| formula | case | functional | remark | Si 2p BE (vs. E$_F$, calibrated to one measured line) [eV] |
|---|---|---|---|---|
| o-Hf$_{0.5}$Zr$_{0.5}$O$_2$ layer with TiN(111) contacts on both sides and a surplus of 5.6 O atoms per nm² | added Si atom (bonded to 3 N at 1.78 to 1.86 Å and 2 O at 1.83 to 1.86 Å; in the electrode's outer plane that the polarization points towards) at Si on Ti's site (in the electrode's outer plane that the polarization points towards) in a stack | PBEsol ΔSCF on r²SCAN geometries | atoms' shifts narrowly missed their lab check; one small model of the interface; the oxide has a head-to-head domain wall; the oxide's binding energies are probably too high | 102.17 |